First-principles data

r2SCAN meta-GGA predicts that Rb₂NaTa₃O₉ in No. 164 (on the lattice of K2NaTa3O9) has a mean nearest-neighbour (NN) spacing of 2.149 angstrom and an average nearest-neighbor distance at the 12-coordinate Rb site of 2.819 angstrom.
HSE06 hybrid DFT predicts that LiBrF₆ in No. 166 has a mean nearest-neighbour (NN) spacing of 1.899 angstrom and a c-axis length of 5.497 angstrom.
r2SCAN meta-GGA gives NbNi₂Si₃ in No. 115 (on the lattice of VNi2Si3) a mean nearest-neighbour (NN) spacing of 2.326 angstrom and an average nearest-neighbor distance at the 4-coordinate Nb site of 2.404 angstrom.
r2SCAN meta-GGA gives Ga₅AlN₄As₂ in No. 156 (on the lattice of Ga5AlN4P2) a mean nearest-neighbour (NN) spacing of 2.004 angstrom and an average nearest-neighbor distance at the 4-coordinate As site of 2.309 angstrom.
r2SCAN meta-GGA predicts that iron monoboride (FeB) in No. 62 (on the lattice of VB) has a mean nearest-neighbour (NN) spacing of 1.989 angstrom and an average nearest-neighbor distance at the 7-coordinate Fe site of 2.244 angstrom.
r2SCAN meta-GGA predicts that ScZr₄Zn in No. 65 (on the lattice of ScZr4Mg) has a mean nearest-neighbour (NN) spacing of 3.094 angstrom and an average nearest-neighbor distance at the 12-coordinate Zn site of 3.240 angstrom.
r2SCAN meta-GGA gives CrC in Fm-3m (+1.6% biaxial strain in the (110) plane, other dimensions held) a mean nearest-neighbour (NN) spacing of 2.086 angstrom, a distance from chromium to the closest atom in its first coordination shell of 2.086 angstrom and a d_max from Cr to its first coordination shell of 2.102 angstrom.
r2SCAN meta-GGA predicts that TiIrBi in F-43m (on the lattice of TiCoBi) has a mean nearest-neighbour (NN) spacing of 2.593 angstrom and an average nearest-neighbor distance at the 8-coordinate Ir site of 2.593 angstrom.
r2SCAN meta-GGA predicts that VB2 in R-3m (on the lattice of WB2) has a mean nearest-neighbour (NN) spacing of 1.921 angstrom and an average nearest-neighbor distance at the 10-coordinate V site of 2.342 angstrom.
r2SCAN meta-GGA predicts that TaNbAsP in Pmm2 (-3% biaxial strain in the (001) plane, other dimensions held) has a mean nearest-neighbour (NN) spacing of 2.512 angstrom, a distance from tantalum to the closest atom in its first coordination shell of 2.483 angstrom and a d_max from Ta to its first coordination shell of 2.567 angstrom.
r2SCAN meta-GGA predicts that Y₂RuCo₃ in No. 166 (on the lattice of Sc2RuCo3) has a mean nearest-neighbour (NN) spacing of 2.623 angstrom and an average nearest-neighbor distance at the 16-coordinate Y site of 2.948 angstrom.
DFT (PBEsol) gives SnGeHgO₂Cl₂ in No. 8 (remark: doubtful) a mean nearest-neighbour (NN) spacing of 2.283 angstrom, an a of 11.89 angstrom, a b-axis lattice constant of 3.663 angstrom, a c-axis length of 8.228 angstrom and an average nearest-neighbor distance at the 3-coordinate Ge site of 2.105 angstrom.
HSE06 hybrid DFT gives TiSn3S5Se3 in R3m (on the lattice of ZrSn3S5Se3) a mean nearest-neighbour (NN) spacing of 2.545 angstrom and an average nearest-neighbor distance at the 6-coordinate Ti site of 2.553 angstrom.
rVV10 predicts that palladium diselenide (PdSe₂) in No. 14 (+2% biaxial strain in the (001) plane, other dimensions held) has a mean nearest-neighbour (NN) spacing of 2.490 angstrom, a distance from palladium to the closest atom in its first coordination shell of 2.524 angstrom and a d_max from Pd to its first coordination shell of 2.543 angstrom.
r2SCAN meta-GGA predicts that Li₂PdAl in No. 216 (on the lattice of Li2AgAl) has a mean nearest-neighbour (NN) spacing of 2.716 angstrom and an average nearest-neighbor distance at the 8-coordinate Pd site of 2.716 angstrom.
r2SCAN meta-GGA predicts that Os₃As₂ in No. 164 (+3% shear strain between [0001] and [11-20]) has a mean nearest-neighbour (NN) spacing of 2.434 angstrom, a distance from arsenic to the closest atom in its first coordination shell of 2.393 angstrom and a d_max from As to its first coordination shell of 2.655 angstrom.
HSE06 hybrid DFT predicts that SiGe₃O₈ in No. 1 (remark: doubtful: two programs disagree under PBEsol) has a mean nearest-neighbour (NN) spacing of 1.686 angstrom, an average bond length from Ge to its 4 closest atoms of 1.736 angstrom and an average bond length from Si to its 4 closest atoms of 1.618 angstrom.
HSE06 hybrid DFT gives Li3Bi in P63/mmc (on the lattice of Li3Sb) a mean nearest-neighbour (NN) spacing of 2.683 angstrom and an average nearest-neighbor distance at the 11-coordinate Bi site of 2.882 angstrom.
r2SCAN meta-GGA gives BeZnSn₂N₄ in No. 82 (on the lattice of BeZnGe2N4) a mean nearest-neighbour (NN) spacing of 1.779 angstrom and an average nearest-neighbor distance at the 4-coordinate Sn site of 1.988 angstrom.
r2SCAN+D3(BJ) predicts that Sb₄Se₄TeS in No. 10 (-1.5% biaxial strain in the (001) plane, other dimensions held) has a mean nearest-neighbour (NN) spacing of 2.794 angstrom, a distance from tellurium to the closest atom in its first coordination shell of 3.023 angstrom and a d_max from Te to its first coordination shell of 3.086 angstrom.
r2SCAN meta-GGA predicts that Na₃ZnF₆ in No. 146 (on the lattice of Na3HgF6) has a mean nearest-neighbour (NN) spacing of 2.084 angstrom and an average nearest-neighbor distance at the 6-coordinate Zn site of 1.973 angstrom.
r2SCAN meta-GGA gives Hg6S5Se in P31m (remark: doubtful: two programs disagree under PBEsol) a mean nearest-neighbour (NN) spacing of 2.575 angstrom and an a of 7.314 angstrom.
r2SCAN meta-GGA gives TlSrSCl in No. 160 (on the lattice of KSrSCl) a mean nearest-neighbour (NN) spacing of 2.978 angstrom and an average nearest-neighbor distance at the 6-coordinate Tl site of 3.289 angstrom.
r2SCAN meta-GGA gives Zr₃VC₄ in No. 65 (on the lattice of Zr3TaC4) a mean nearest-neighbour (NN) spacing of 2.286 angstrom and an average nearest-neighbor distance at the 6-coordinate V site of 2.251 angstrom.